| Compound | Symmetry | Functional | Result | lab value |
|---|---|---|---|---|
| tetragonal GaHf₄Ge | I422, #97 | DFT (r2SCAN) | density 12.27 g/cm³; energy above competing phases -15 meV/atom; cohesive energy 6.02 eV/atom; states at Fermi level 0.57 per eV per atom | - |
| rutile-type RhO₂ | - | DFT (r2SCAN) | density 7.18 g/cm³; energy above competing phases -211 meV/atom; cohesive energy 4.65 eV/atom; states at Fermi level 0.43 per eV per atom | density 7.2 g/cm³ (tetragonal, 298 K) |
| cubic Cu₂LiGe | Fm-3m, #225 | DFT (r2SCAN) | density 6.91 g/cm³; energy above competing phases 16 meV/atom; cohesive energy 3.48 eV/atom; states at Fermi level 0.23 per eV per atom | - |
| Li3NbS4 | P-43m | r2SCAN+rVV10 | density 1.87 g/cm³; energy above competing phases 97 meV/atom; cohesive energy 4.25 eV/atom | Li3NbS4 (rock salt): density 2.92 g/cm³ (powder, mechanochemically prepared, may contain amorphous phase, gas pycnometry) |
| BiThTe | P4/nmm | r2SCAN+rVV10 | density 10.13 g/cm³; energy above competing phases -32 meV/atom; cohesive energy 4.89 eV/atom; states at Fermi level 0.48 per eV per atom | - |
| hexagonal TaSc₂B₆ | P6/mmm, #191 | DFT (r2SCAN) | density 6.49 g/cm³; energy above competing phases -24 meV/atom; cohesive energy 6.86 eV/atom; states at Fermi level 0.17 per eV per atom | - |
| Ag4SnSe5 | I4/m | optB86b-vdW | density 7.31 g/cm³; energy above competing phases 17 meV/atom; states at Fermi level 0.49 per eV per atom | - |
| orthorhombic ZrCuNaS₃ | Cmcm, #63 | DFT (r2SCAN) | density 3.87 g/cm³; energy above competing phases -17 meV/atom; cohesive energy 4.67 eV/atom | - |
| La3ErO6 | R-3 | DFT (r2SCAN) | density 6.52 g/cm³; energy above competing phases 5 meV/atom | - |
| tetragonal Bi₂AgY | P4/nmm, #129 | DFT (r2SCAN) | density 9.65 g/cm³; energy above competing phases 55 meV/atom; cohesive energy 3.40 eV/atom; states at Fermi level 0.38 per eV per atom | - |
| hexagonal CoTe | P6₃/mmc, #194 | r2SCAN+rVV10 | density 8.45 g/cm³; energy above competing phases 83 meV/atom; cohesive energy 3.81 eV/atom; states at Fermi level 0.31 per eV per atom | density 8.77 g/cm³ (B8) |
| rhombohedral Lu₂GeI₂ | R-3m, #166 | DFT (r2SCAN) | density 7.01 g/cm³; energy above competing phases -57 meV/atom; cohesive energy 4.33 eV/atom | - |
| triclinic Zr₃Y₄O₁₂ | P-1, #2 | DFT (r2SCAN) | density 5.41 g/cm³; energy above competing phases -13 meV/atom; cohesive energy 7.40 eV/atom | - |
| hexagonal NbSe₂ | P6₃mc, #186 | vdW-DF3-opt2 | density 6.47 g/cm³; energy above competing phases -31 meV/atom; states at Fermi level 0.95 per eV per atom | NbSe2 (P63/mmc): density 6.28 g/cm³ |
| brownmillerite Fe₂Sr₂O₅ | Ima2, #46 | r2SCAN+U | density 4.98 g/cm³; energy above competing phases -17 meV/atom | - |
| diamond-cubic Ge | - | DFT (r2SCAN) | density 5.28 g/cm³; energy above competing phases 1 meV/atom; cohesive energy 3.88 eV/atom | density 5.32 g/cm³ (α), cohesive energy 377 kJ/mol, or 3.91 eV per atom |